| formula | symmetry | system | theory | remark | result |
|---|---|---|---|---|---|
| TiSiO4 | I-4 | neutral Ti vacancy, 24-atom cell, from the pure elements | GGA-PBEsol | doubtful: it includes the strain energy of another functional's geometry | formation energy 16.73 eV |
| YAl2N3 | Pmmm | - | WC | - | calculated band gap 1.33 eV |
| CaZnBiF(100) surface | P4/nmm | 4.2 Å film | LDA | - | ionization energy 3.27 eV |
| Nb2SSe3 | P3m1 | neutral B interstitial, 24-atom cell | PBE+D3(BJ) | doubtful | density of states within about 0.4 eV of the Fermi level 0.485 states/eV per atom |
| HfSTe | P3m1 | - | PBE+D3(BJ) | - | formation energy -1.24 eV/atom |
| Ba2IrO4 | - | (001) slab, about 13 Å thick (on the ordered crystal's own axes), with Sr for the outermost Ba | revPBE | - | work function 1.99 eV |
| SrCaCu2O4 | P4/mmm | neutral Ca vacancy defect, 32-atom cell, from the pure elements | PBE+D3(BJ) | doubtful: it includes the strain energy of another functional's geometry | formation energy 7.67 eV |
| AlIn3 | Pm-3m | - | LDA | - | formation energy 0.11 eV/atom |